* Cs2LiNdF6 (Fm-3m): GGA-PBE (remark: 4f moments left out) net magnetization 0.00 μB/atom
* Sr₂ZnP₂ (#59): r2SCAN+rVV10 net magnetization 0.00 μB/atom
* (NH₄)₂S₄ (#122): r2SCAN+rVV10 net magnetization 0.00 μB/atom
* La₅RhTe₄ (#166): r²SCAN net magnetization 0.00 μB/atom
* RbTaS₃ (#186): r²SCAN net magnetization 0.00 μB/atom
* Ca2FeTaO6 (Fm-3m): r2SCAN+U net magnetization 0.00 μB/atom
* Ti₆TlPbN (#99): LDA net magnetization 0.00 μB/atom
* Na₂H(BH₄) (#122): r²SCAN net magnetization 0.00 μB/atom